Computed values

According to r2SCAN-D4/SMD//B3LYP-D4, the reaction of HF with GeH(GeH3)(SiH3)–SiH3 (model compound for SiGe) that cleaves the Ge–Si linkage in aqueous solution (3 additional explicit water molecules, 1 M etchant, direct pathway without adduct formation) (remark: this method missed its lab check; ωB97M-V's barriers for Ge and SiGe are far above those from measured etch rates) has an activation free energy at 25 °C (largest rise from the reactants or any earlier minimum) of 175.3 kJ mol⁻¹ and a common logarithm of the transition-state theory (TST) rate per bond per second in 1 molar etchant at 25 °C of -17.9.
According to DLPNO-CCSD(T)/CBS//B3LYP-D4 plus ωB97M-V/SMD solvation, the Si-N bond-breaking reaction in wet etching of silicon nitride by aqueous F⁻ (cluster model Si(OH)3-NH2) (2 extra explicit H2O, [etchant] = 1 M, associative pathway) (remark: this method missed its lab check; ωB97M-V's Si-N barriers are far below those from measured etch rates) has an activation free energy at 25 °C (largest rise from the reactants or any earlier minimum) of 37.2 kJ mol⁻¹ and a common logarithm of the transition-state theory (TST) rate per bond per second in 1 molar etchant at 25 °C of 6.3.